Simulation summary

amorphous HfO2 between Pt(111) electrodes, Pt atom (bonded to 9 Pt at 2.67 to 2.92 Å and 1 Hf at 3.44 Å; in the electrode's outer plane) in a stack by r2SCAN ΔSCF (remark: atoms' shifts narrowly missed their lab check; one small model of the interface; the stack has a lower, rebuilt form) => core-level Pt 4f binding-energy shift (relative to the mean line inside the electrode) -0.15 eV
Pt/a-Al2O3/Pt junction with (111)-oriented electrodes, Pt atom (bonded to 1 Al at 2.45 Å and 9 Pt at 2.68 to 2.97 Å; in the electrode's outer plane) in a stack by r2SCAN ΔSCF (remark: atoms' shifts narrowly missed their lab check; one small model of the interface) => core-level Pt 4f binding-energy shift (relative to the mean line inside the electrode) 0.10 eV